Computed values

At the DFT-r2SCAN level, Cu2ZnF8 (#14) shows an average on-site force constant of Cu of 498 N/m, an average on-site force constant of Zn of 167 N/m and an average on-site force constant of F of 150 N/m.
According to DFT-r2SCAN, BaGd2PdO5 (#127) has an average on-site force constant of Ba of 86 N/m, an average on-site force constant of Gd of 209 N/m, an average on-site force constant of Pd of 393 N/m and an average on-site force constant of O of 160 N/m.
At the DFT-r2SCAN level, MoNiP8 (#163) shows an average on-site force constant of Mo of 172 N/m, an average on-site force constant of Ni of 220 N/m and an average on-site force constant of P of 200 N/m.
At the r2SCAN+rVV10 level, ZrSe2S (#11) shows an average on-site force constant of Zr of 214 N/m, an average on-site force constant of Se of 133 N/m and an average on-site force constant of S of 141 N/m.
According to DFT-r2SCAN, Cu2CdSiTeSe3 (#8) has an average on-site force constant of Cu of 60 N/m, an average on-site force constant of Cd of 78 N/m, an average on-site force constant of Si of 204 N/m, an average on-site force constant of Te of 140 N/m and an average on-site force constant of Se of 135 N/m.
According to DFT-r2SCAN, Nb3Co2Si (#227) has an average on-site force constant of Nb of 152 N/m, an average on-site force constant of Co of 177 N/m and an average on-site force constant of Si of 198 N/m.
According to DFT-r2SCAN, L12 LaPd3 (#221) has an average on-site force constant of La of 118 N/m and an average on-site force constant of Pd of 74 N/m.
At the DFT-r2SCAN level, Sr3Ga4O9 (#2) shows an average on-site force constant of Sr of 116 N/m, an average on-site force constant of Ga of 382 N/m and an average on-site force constant of O of 216 N/m.
According to DFT-r2SCAN, BeGeN2 (#33) has an average on-site force constant of Be of 212 N/m, an average on-site force constant of Ge of 484 N/m and an average on-site force constant of N of 356 N/m.
At the DFT-r2SCAN level, SrCuF4 (#140) shows an average on-site force constant of Sr of 139 N/m, an average on-site force constant of Cu of 264 N/m and an average on-site force constant of F of 106 N/m.
At the DFT-r2SCAN level, Ba3InRhO6 (#167) shows an average on-site force constant of Ba of 110 N/m, an average on-site force constant of In of 227 N/m, an average on-site force constant of Rh of 479 N/m and an average on-site force constant of O of 142 N/m.
At the DFT-r2SCAN level, Rb2LiLa(BO3)2 (#14) shows an average on-site force constant of Rb of 41 N/m, an average on-site force constant of Li of 99 N/m, an average on-site force constant of La of 212 N/m, an average on-site force constant of B of 620 N/m and an average on-site force constant of O of 287 N/m.